Computed values

When monoclinic ScSbSe3 in #8 (at 1 GPa) is calculated with PBE+D3(BJ), the volume is 22.8 Å³/atom.
When tetragonal In3Al2P5 in #119 (-2% biaxial strain in the (001) plane) is calculated with GFN1-xTB (tight binding), the volume is 24.0 Å³/atom.